Ag$_{6}$AuBi (space group P-6m2, no. 187) was studied in r2SCAN meta-GGA, where its interband ε2 (0.5 eV) equals 98, its interband ε2 (0.75 eV) equals 95, its interband ε2 (1 eV) equals 40, its interband ε2 (1.25 eV) equals 37, its interband ε2 (1.5 eV) equals 31 and its interband ε2 (2 eV) equals 13.
BaGaSi (space group P-6m2) was studied in r2SCAN meta-GGA, where its colour CIELAB (L*) equals 70, its colour CIELAB (a*) equals -5, its colour CIELAB (b*) equals 6 and its colour CIELAB (C*) equals 8.
Within r2SCAN+rVV10 shifted to the HSE06 gap, Tl$_{2}$SrPuS$_{4}$ (space group P2/m, no. 10) is found to have a calculated onset above band gap of 0.38 eV, an onset of direct absorption at 10 per μm of 2.24 eV, a direct absorption at 589 nm of 5.9 per μm and an efficiency of an ideal solar cell 0.5 μm thick by direct absorption of 18.6 %.
Ba$_{3}$Ni$_{2}$Ga$_{9}$ (space group Immm, no. 71) was studied in r2SCAN meta-GGA, where its interband ε2 (0.5 eV) equals 47, its interband ε2 (0.75 eV) equals 38, its interband ε2 (1 eV) equals 34, its interband ε2 (1.25 eV) equals 31, its interband ε2 (1.5 eV) equals 29 and its interband ε2 (2 eV) equals 21.
La$_{3}$Pt$_{8}$Bi (space group R3m, no. 160) was studied in r2SCAN meta-GGA, where its field gradient Vzz (Bi) equals 23.1 ×10²¹ V/m², its field gradient's asymmetry (Bi) equals 0.00, its quadrupole coupling size (Bi) equals 236 MHz and its highest NQR line (Bi) equals 39.3 MHz.
Ba2Sr2Cu (space group P4/mmm) was studied in r2SCAN meta-GGA, where its mean Bader basin volume (Ba) equals 53.8 Å³, its mean Bader basin volume (Sr) equals 44.1 Å³ and its mean Bader basin volume (Cu) equals 56.3 Å³.
Within r2SCAN+rVV10, Cs$_{2}$GdErTe$_{4}$ (space group P-3m1, no. 164) is found to have a nearest neighbours (Er–Te) of 3.08 Å, a nearest neighbours (Gd–Te) of 3.12 Å and a nearest neighbours (Cs–Te) of 3.76 Å.
Within HSE06 hybrid DFT, C6H6O6U (space group Pnnm) is found to have a calculated least direct gap of 4.01 eV, a calculated band gap with spin-orbit coupling of 3.90 eV and a calculated least direct gap with spin-orbit coupling of 3.90 eV.
FeSbSe (space group P2$_{1}$/c, no. 14) was studied in r2SCAN meta-GGA, where its field gradient Vzz (Fe) equals -4.82 ×10²¹ V/m², its field gradient's asymmetry (Fe) equals 0.21, its field gradient Vzz (Sb) equals 34.1 ×10²¹ V/m², its field gradient's asymmetry (Sb) equals 0.28, its quadrupole coupling size (Sb) equals 448 MHz and its highest NQR line (Sb) equals 132 MHz.
Within r2SCAN meta-GGA, Rh10GeAs4 (space group R-3m) is found to have an electrons per atom (filled shells, As 4s) of 1.5, a band centre from the Fermi level (filled shells, As 4s) of -12.62 eV, an electrons per atom (filled shells, As 4p) of 3.3 and a band centre from the Fermi level (filled shells, As 4p) of -5.30 eV.
Li$_{4}$Th$_{3}$Sn$_{4}$ (space group Immm, no. 71) was studied in r2SCAN meta-GGA, where its calculated band gap equals 0.0 eV.
Within r2SCAN meta-GGA, YGa$_{2}$Sn$_{2}$ (space group Cmcm, no. 63) is found to have a field gradient Vzz (Y) of -2.34 ×10²¹ V/m² and a field gradient's asymmetry (Y) of 0.35.
Within r2SCAN+rVV10, LaAgSe2 (space group Cc) is found to have a hole mass (along b) of 0.50 m_e, a hole mass (at 6° from a) of 0.55 m_e and a hole mass (at 6° from the normal to the ab plane) of 1.9 m_e.
Cd5MnBr12 (space group C2/m) was studied in r2SCAN+U+rVV10, where its Curie Weiss temperature equals -2.2 K.
Ti6Ga2N (space group I4/mmm) was studied in r2SCAN meta-GGA, where its resistivity times mean free path along worst axis equals 41.4 ×10⁻¹⁶ Ω m².
Cu$_{2}$PdGa (space group P4/mmm, no. 123) was studied in r2SCAN meta-GGA, where its interband ε2 (3 eV) equals 8.9 and its interband ε2 (5 eV) equals 6.6.
BaSr$_{3}$Mg$_{8}$ (space group R3m, no. 160) was studied in r2SCAN meta-GGA, where its electrons per atom (filled shells, Ba 5p) equals 6.0 and its band centre from the Fermi level (filled shells, Ba 5p) equals -14.04 eV.
Within r2SCAN+rVV10 shifted to the HSE06 gap, BaCaBiBr (space group R-3m, no. 166) is found to have a refractive index at long wavelengths of 2.44, an electronic permittivity of 5.95, a refractive index at 589 nm of 2.79, a birefringence at long wavelengths of 0.034, a birefringence at 589 nm of 0.106 and an onset of direct absorption at 1 per μm of 2.59 eV.
Within r2SCAN+U, Sr$_{2}$MnPdO$_{6}$ (space group R-3, no. 148) is found to have a quadrupole coupling size (Mn) of 1.34 MHz, a highest NQR line (Mn) of 0.401 MHz, a field gradient Vzz (O) of 15.8 ×10²¹ V/m², a field gradient's asymmetry (O) of 0.14, a quadrupole coupling size (O) of 9.79 MHz and a highest NQR line (O) of 2.93 MHz.
Within r2SCAN meta-GGA, LaCe2Cu4Si4 (space group Immm) is found to have a states at the Fermi level per eV per atom of its element (La 5d) of 0.67, a states at the Fermi level per eV per atom of its element (La 4f) of 0.044, a states at the Fermi level per eV per atom of its element (Ce 5d) of 0.54, a states at the Fermi level per eV per atom of its element (Ce 4f) of 1.59, a states at the Fermi level per eV per atom of its element (Cu 3d) of 0.10 and a states at the Fermi level per eV per atom of its element (Si 3p) of 0.25.
Ca$_{3}$NiCu$_{2}$Al$_{6}$ (space group R-3m, no. 166) was studied in r2SCAN meta-GGA, where its elastic constant (C11) equals 147 GPa, its elastic constant (C12) equals 36.7 GPa, its elastic constant (C13) equals 47.1 GPa, its elastic constant (C33) equals 158 GPa, its elastic constant (C44) equals 60.0 GPa and its elastic constant (C14) equals 1.0 GPa.
Within r2SCAN meta-GGA, KNa3(SeO3)2 (space group P-3) is found to have an electron density of states mass of 2.0 m_e, an effective density of conduction states at 300 K of 7.2e+19 per cm³, a distance to the next conduction band of 0.68 eV, a hole mass of 5.3 m_e, a hole density of states mass of 4.8 m_e and an effective density of valence states at 300 K of 2.7e+20 per cm³.
Within r2SCAN+U, MgCoFe$_{4}$O$_{8}$ (space group R3m, no. 160) is found to have an elastic constant (C11) of 301 GPa, an elastic constant (C12) of 132 GPa, an elastic constant (C13) of 118 GPa, an elastic constant (C33) of 301 GPa, an elastic constant (C44) of 65.8 GPa and an elastic constant (C14) of 18.4 GPa.
Within r2SCAN meta-GGA, FeB-type HfSi is found to have an electrons per atom (filled shells, Hf 5d) of 3.3, a band centre from the Fermi level (filled shells, Hf 5d) of -2.77 eV, an electrons per atom (filled shells, Si 3p) of 2.9 and a band centre from the Fermi level (filled shells, Si 3p) of -4.17 eV.